Calculated properties

Zr₂NbC₃ (No. 62), (010) face by DFT (r2SCAN) => vacuum work function 3.49 eV
TaNbO₅ (No. 62) by DFT (r2SCAN) => V/N 17.9 Å^3/atom
In31AlN32 (Pm-3m) by r2SCANh => formation energy from the elements 0.04 eV/atom
TlAg23S8F8 (P1), (010) surface by DFT (r2SCAN) (remark: perhaps lowered by a distortion) => surface energy σ 0.33 J m⁻²
SrGdCuSe₃ (No. 62) by r2SCAN+rVV10 => V/N 24.5 Å^3/atom
CaAg₂Zn₃ (No. 191) by DFT (r2SCAN) => formation energy from the elements -0.24 eV/atom
ordered Cd₀.₅Zn₀.₅GeAs₂ (No. 82) by a fit to the RPA's screening (on r2SCAN's bands) => range-separation parameter μ 1.19 Å⁻¹
In₃AsSe₆ (No. 2) by r2SCAN+rVV10 => B0 26 GPa
CdZn2S3 (Cc) by hybrid DFT (HSE06) => calculated min. direct gap 2.87 eV
ZnIn₂As₂Se (No. 44), (132) face by DFT (r2SCAN) => surface energy σ 0.53 J m⁻²
Sr₃PbI₈ (No. 186), (101̄2) face by DFT (r2SCAN) => surface energy σ 0.19 J m⁻²
ordered Mg₀.₄Hg₀.₂Zn₀.₄Se (No. 119), (001) face by r2SCAN+rVV10 => VBM depth below vacuum 6.16 eV
NdIn₃Al₈Sb₁₂ (No. 1), non-spin-polarized by HSEsol => crystal density 4.94 g cm⁻³
Cs₂SrCl₄ (No. 139) by hybrid DFT (HSE06) => calculated VBM–CBM gap 6.15 eV
Sr₂Ge (No. 225) by hybrid DFT (HSE06) => calculated min. direct gap 0.76 eV, calculated band gap including spin-orbit coupling 0.75 eV
Ba₂Cu₂O₃ (No. 12) by DFT (r2SCAN) => magnetic moment 0.00 μB/atom
In31CrTe16S32 (Cm) by r2SCAN+rVV10 (remark: the magnetic order is undecided) => magnetic moment 0.04 μB/atom
Pr₂MgIr₂ (No. 71) by DFT (r2SCAN) => formation energy from the elements -0.65 eV/atom
MgIn₃ (No. 221), (111) face by r2SCAN+rVV10 => surface energy σ 0.56 J m⁻²
Li₂PdSn (No. 225) by r2SCAN+rVV10 => V/N 14.9 Å^3/atom
TaW₄ (No. 87) by DFT (r2SCAN) => formation energy from the elements -0.08 eV/atom
gamma-Fe₂WO₆ by hybrid DFT (HSE06) => calculated min. direct gap 2.97 eV, calculated band gap including spin-orbit coupling 2.94 eV
4H-CdBr₂, (101̄0) face by r2SCAN+rVV10 => surface energy σ 0.32 J m⁻²
ScTeBr (No. 59) by rev-vdW-DF2 => V/N 30.1 Å^3/atom